Simulation summary

Gd_In in ordered In0.125Al0.875N in Cm, no. 8 (ordered alloy) was studied in DD-RSH-CAM, where its dNN(Gd–N) at q = +2 equals 2.16 angstrom, its off-center displacement of Gd (charge state +2) equals 0.14 angstrom, its dNN(Gd–N) at q = +1 equals 2.16 angstrom, its off-center displacement of Gd (charge state +1) equals 0.15 angstrom, its dNN(Gd–N) at q = 0 equals 2.17 angstrom and its off-center displacement of Gd (charge state 0) equals 0.03 angstrom.
Gd_Si in Si2CN4 in Aea2, no. 41 was studied in DD-RSH-CAM, where its dNN(Gd–N) at q = +3 equals 2.21 angstrom, its off-center displacement of Gd (charge state +3) equals 2.30 angstrom, its dNN(Gd–N) at q = 0 equals 2.22 angstrom, its off-center displacement of Gd (charge state 0) equals 0.97 angstrom, its dNN(Gd–N) at q = -1 equals 2.23 angstrom and its off-center displacement of Gd (charge state -1) equals 0.68 angstrom.